First-principles data

Ag2HgSiSe4 [I-42m], +6.75% shear strain between [110] and [001] / SG4 / energy relative to the unstrained cell 6.395 meV/atom / shear stress 1.208 GPa